First-principles data

When BiFe3GaMn3 (P-6m2) is calculated with AM05 (remark: doubtful: it includes the strain energy of another functional's geometry), the formation energy per atom is 0.24 eV/atom.
When layered perovskite La2Li2O10Ti3 (+2% biaxial strain in the (110) plane, other dimensions held) is calculated with GGA-PBEsol, the mean nearest-neighbour distance is 1.995 Å, the minimum first-shell distance around Ti is 1.785 Å and the longest center-to-vertex distance in the Ti coordination polyhedron is 1.979 Å.
When zinc chloride (Pna2_1) (-2.4% uniaxial strain along [010]) is calculated with GGA-PBEsol, the E(ε) − E(0) is 0.569 meV atom⁻¹ and the uniaxial tensile stress (negative in compression) is -0.178 GPa.
We ran GGA-PBE on bismuth titanate (C2/m) (+1.6% biaxial strain in the (001) plane) and found that its directional harmonic mean hole mass ⟨1/mh*⟩⁻¹ is 1.770 m_e, its E(ε) − E(0) is 2.881 meV atom⁻¹ and its average in-plane stress (tensile positive) is 2.326 GPa.
We ran MACE-MPA-0 (machine-learned potential) on CdLi (Pm-3m) and found that its average volume per atom is 18.4 Å3/atom.
When Co3GeMoSi3 (R3) is calculated with GGA-PBE, the formation energy per atom is -0.34 eV/atom.
We ran GGA-PBE on HfO2SSn (P4/mmm) (at 2 GPa) and found that its directional harmonic mean hole mass ⟨1/mh*⟩⁻¹ is 0.137 m_e.
We ran CHGNet 0.3.0 (machine-learned potential) on Ba2LuNbO6 (P4/mmm) (P4/mmm order with 33% unlike pairs) and found that its average volume per atom is 15.2 Å3/atom.
We ran GGA-PBE on copper monosulfide (P4_2/mmc) (-1% uniaxial strain along [110]) and found that its average transverse strain is 0.467 %.
When AlCu2InO4 (P-3m1) is calculated with GGA-PBEsol (remark: doubtful: it includes the strain energy of another functional's geometry), the formation energy per atom is -1.54 eV/atom.
When Ba2O6TiZr (Pmm2) (-0.75% biaxial strain in the (001) plane) is calculated with GGA-PBE, the average volume per atom is 14.3 Å3/atom.
When CaCoO3 (Pm-3m) (at 4 GPa) is calculated with GGA-PBEsol, the a is 3.678 Å, the mass per unit volume is 4.907 g/cm^3, the mean nearest-neighbour distance is 1.991 Å, the minimum first-shell distance around Ca is 2.600 Å, the longest center-to-vertex distance in the Ca coordination polyhedron is 2.601 Å and the ΔV/V is -2.090 %. Experiment gives CaCoO3 (cubic perovskite, Pm-3m) at ambient pressure a = 3.734 Å.
When GeSi (P3m1) (+2% biaxial strain in the (10-10) plane) is calculated with r2SCAN meta-GGA, the average electron effective mass is 0.30 m_e.
We ran GGA-PBEsol on Al2GaO6Sc (R32) (R32 order with 75% unlike pairs) and found that its formation energy per atom is -2.92 eV/atom.
We ran GGA-PBE on Cd3Mg3Te8Zn2 (Pm) and found that its directional harmonic mean hole mass ⟨1/mh*⟩⁻¹ is 0.265 m_e.
We ran DFT-LDA on iridium oxide (Fm-3m) (on the lattice of HfO2) and found that its total magnetic moment per atom is 0.00 μ_B/atom.